formula & case & theory & remark & result \\
\hline
near-interfacial nitrogen vacancy in the Al$_2$SiO$_5$/GaN(0001) system & 0.8 Å into the GaN from interface 2, the N face, (000-1), of GaN against Al2SiO5, at a site bonded to 3 Ga + 1 Si & HISS & one site in one model; one charge is only metastable; not converged with the cell's size; the same calculation in HSE06 missed its lab check & transition level above valence band of GaN (-2/-3) 4.92 eV \\
complex of one oxygen vacancy and 2 hydrogen atoms near the interface of SiO$_2$ on GaN(1$\bar{1}$00) & 0.7 Å into the amorphous SiO2 from interface 1 & r²SCAN & one site in one model; a metastable level in HSE06; the passivant doesn't stay bonded at the defect; the same calculation in HSE06 missed its lab check & transition level above valence band of GaN (+4/+3) 0.80 eV \\